Computed values

formula, space group, system, method, remark, result, experiment
tetradymite (Bi2Te2S), R-3m, S on Bi's site, r2SCAN+rVV10 with HSE06 band edges, further charges may be stable, number of unpaired electrons in the 0 charge state 1; number of unpaired electrons in the -1 charge state 0.00, -
CuAu-ordered GaAlN₂, "P4̄m2, no. 115", Nᵢ center, DFT-HSE06, -, ε(2+/1+) − Ev 0.42 eV; Ec − ε(2+/1+) 3.74 eV; ε(1+/0) − Ev 2.00 eV; Ec − ε(1+/0) 2.17 eV; ε(0/1-) − Ev 3.11 eV; Ec − ε(0/1-) 1.06 eV, -
stannite Cu₂HgGeS₄, "I4̄2m, no. 121", -, DFT-r2SCAN, -, calculated electronic band gap 0.31 eV, "Cu2HgGeS4 (high-temperature orthorhombic, Pmn21): band gap = 1.6 eV"
Hf₂Co₁₂P₇(0001) slab, "P6̄, no. 174", terminated by HfCo₆P₄ over HfCo₆P₃, DFT-r2SCAN, -, work function φ 4.71 eV, -
NdSmGeI₂, "P3m1, no. 156", -, r2SCAN+rVV10, 4f levels left out, energy cost of exfoliation per unit area (ΔE_exf) 13.3 meV/Å²; energy per atom required to isolate a layer from the bulk 43 meV atom⁻¹; interlayer binding energy for an energetically more favourable stacking 13.7 meV/Å²; electrostatic potential step across the monolayer 0.07 eV, -
CdₓZn₁₋ₓGeAs₂ (x = 0.625), "I4̄2d, no. 122", random solid solution, r2SCAN+rVV10, -, V/N 23.9 Å^3/atom, -
GeTaF7, P21, "neutral F vacancy, site 2a at 0.38 0.98 0.4, F-rich", r2SCAN+rVV10, -, formation energy 5.18 eV, -
TaW₃(011) slab, "Immm, no. 71", "terminated by W over W and W and, on the other side, terminated by Ta over W", DFT-r2SCAN, -, avg. surface energy γs 3.86 J m-2; mean tensile surface stress averaged over in-plane directions 3.7 N/m, -
K₂LiInAs₂, "Cmce, no. 64", "In_Li center, in the growth regime where the defect forms most readily", r2SCAN+rVV10 with HSE06 band edges, further charges may be stable, defect formation enthalpy with the Fermi energy at midgap 0.74 eV, -
Ba₃ZnO₄(0001) slab, "R3̄c, no. 167", terminated by a half-occupied layer of O over Ba₃ZnO₃, DFT-r2SCAN, -, depth of empty surface states below the conduction band minimum 0.37 eV; direction-averaged surface stress (tensile positive) 0.5 N/m, -
YAM (YAM), -, "Al_Y center, crystallographic site 4e, x/a = 0.02, y/b = 0.1, z/c = 0.31", DFT-HSE06, -, ε(0/2-) − Ev 5.71 eV; Ec − ε(0/2-) 0.33 eV, -
ytterbium rhodium silicide(001) slab, "I4/mmm, no. 139", terminated by a half-occupied layer of Yb over Si, DFT-r2SCAN, -, work function φ 2.27 eV, -